{"compound": "AlB2-type TiB2", "space_group": "P6/mmm, No. 191", "method": "DFT-r2SCAN", "B–B nearest-neighbor distance [Å]": 1.75, "shortest Ti–B distance [Å]": 2.38}
{"compound": "CrB-type ScSi", "system": "neutral scandium vacancy defect, Sc-rich chemical potentials", "method": "DFT-r2SCAN", "defect formation energy without geometry optimisation [eV]": 3.47, "change in net magnetic moment [μB]": 0.0}
{"compound": "Ca3Al2As4", "space_group": "C2/c", "system": "Si on Al's site", "method": "r²SCAN with HSE06 band edges", "number of unpaired electrons in the +1 charge state": 0.00, "number of unpaired electrons in the 0 charge state": 1, "number of unpaired electrons in the -1 charge state": 0.00}
{"compound": "(10-11) BaCaMgF6 surface", "space_group": "P-31c, No. 163", "system": "F-terminated, with F and Mg beneath, from the bulk band edges", "method": "DFT-r2SCAN", "ionization energy [eV]": 8.71}
{"compound": "(001) CoV2Se4 surface", "space_group": "C2/m, No. 12", "system": "Se-terminated, with half a layer of Co and V beneath, from the bulk band edges", "method": "DFT-r2SCAN", "electron affinity (EA) [eV]": 5.31}
{"compound": "wurtzite BeO", "system": "diffusion of interstitial titanium, charge state +4", "method": "RPA+ on HSE06's orbitals", "remark": "In r2SCAN another form that isn't compact lies up to 0.1 eV below the one that the barrier counts from; this method missed its lab check", "activation energy for migration in the (0 0 1) plane [eV]": 2.11}
{"compound": "(10-10) Rh6Sn4B surface", "space_group": "P6_3/mmc, No. 194", "system": "Rh2Sn3-terminated, with 4 Rh beneath", "method": "DFT-r2SCAN", "outward shift δz of outer Sn atoms with respect to mid-slab [Å]": -0.11, "outward shift δz of outer Rh atoms with respect to mid-slab [Å]": -0.03}
{"compound": "beta-Ca2SiO4", "space_group": "P21/c", "system": "N on O's site, site 4e at 0.33 0.75 0.31, in the growth that favours it most", "method": "r²SCAN with HSE06 band edges", "defect formation energy with EF halfway between the VBM and CBM [eV]": 1.27}
{"compound": "α-As2Te3", "system": "tellurium vacancy defect, 4i, frac. coords. 0.47 0 0.71, growth conditions minimizing the defect's E_form", "method": "r²SCAN+rVV10 with HSE06 band edges", "remark": "further charges may be stable", "E_f(q = +2, EF = E_VBM) [eV]": 0.48, "E_f(q = 0, EF = E_VBM) [eV]": 1.39}
{"compound": "(100) half-Heusler ScNiBi surface", "system": "ScBi-terminated, with Ni beneath", "method": "DFT-r2SCAN", "E_vac − EF [eV]": 3.38}
{"compound": "Ca3Ga2N4", "space_group": "C2/c", "system": "C on N's site, site 8f at 0.12 0.33 0.02, in the growth that favours it most", "method": "r²SCAN with HSE06 band edges", "defect formation energy with EF halfway between the VBM and CBM [eV]": 2.65}
{"compound": "AgCu2TaS4", "space_group": "P-42m", "system": "(101) surface, ending in half a plane of AgCu over S", "method": "DFT-r2SCAN", "offset of occupied surface levels above the VB edge [eV]": 0.14, "isotropic part of the surface stress tensor (positive for tension) [N/m]": -0.1}
{"compound": "(001) La6PtAg5 surface", "space_group": "Cmmm, No. 65", "system": "terminated by half a layer of Ag, with 3 La beneath", "method": "DFT-r2SCAN", "isotropic part of the surface stress tensor (positive for tension) [N/m]": 0.5}
{"compound": "YInSe3", "space_group": "R3m", "method": "r²SCAN+rVV10", "exfoliation energy per unit area [meV/Å^2]": 24.4, "exfoliation energy [meV/atom]": 72, "vacuum level shift ΔE_vac across the layer [eV]": 2.00, "single-layer thickness (outermost atoms, center to center) [Å]": 6.76, "strain ε of the layer when freed from the bulk [%]": 0.0}
{"compound": "YPdGe", "space_group": "Imm2, No. 44", "system": "neutral palladium vacancy defect, 4d position, fractional coordinates 0, 0.23, 0.72, Pd-rich chemical potential", "method": "DFT-r2SCAN", "formation energy E_f [eV]": 1.97}
{"compound": "clinoenstatite (MgSiO3)", "space_group": "P21/c", "system": "interstitial H, in the growth that favours it most", "method": "r²SCAN with HSE06 band edges", "E_f(q = +1, EF = E_VBM) [eV]": -2.16, "E_f(q = -1, EF = E_VBM) [eV]": 7.06}